Computed values

With r2SCAN+rVV10, we obtain for ScBiTe3 [Pnma, orthorhombic] a volume of 32.9 Å³ per atom.

Calculations on AlScY(001) [Cmcm, orthorhombic] with DFT (r2SCAN) yield a surface energy of 1.25 J/m².